Calculated properties

carbon-depositing step CCO* → CO* + C* on the (100) face of rhodium | harmonic transition-state theory on RPBE//rev-vdW-DF2 | base-10 logarithm of the forward reaction rate constant in s⁻¹ at 200 °C 8.0 | base-10 logarithm of the forward reaction rate constant in s⁻¹ at 300 °C 8.8 | base-10 logarithm of the forward reaction rate constant in s⁻¹ at 400 °C 9.4 | log10 of the backward rate constant in site⁻¹ s⁻¹ at 300 °C and unit coverages -0.1